{"formula": "pristine TiN(100)", "case": "reaction MoCl5 → MoCl4* + Cl* at a full inhibitor layer of acetone (bound by acetone → C3H5O* + ½ H2; 3.4 per nm²), surface cell area 1.78 nm², p = 10 Pa", "xc": "transition-state theory on rev-vdW-DF2//r²SCAN+rVV10", "remark": "not checked against measurements; from a constrained structure, not a true saddle; with estimated vibrations", "log10(k_rev/s⁻¹) at 400 °C": 9.1, "log10 of the reaction probability per surface collision at 400 °C": 0.0}
{"formula": "clean copper (111) surface", "case": "reaction CH3O3S* → CH3O2S* + O* at a full inhibitor layer of methanesulfonic acid (bound by MeSO3H → CH3SO3* + ½ H2; 5.4 per nm²), 1.48 nm² surface unit cell", "xc": "transition-state theory on optB88-vdW//r²SCAN+rVV10", "remark": "r2SCAN+rVV10 missed its lab check on layers' densities and losses; other bonds change too; the products may lie far above their lowest places; with estimated vibrations", "log10(k_rev/s⁻¹) at 250 °C": 5.2}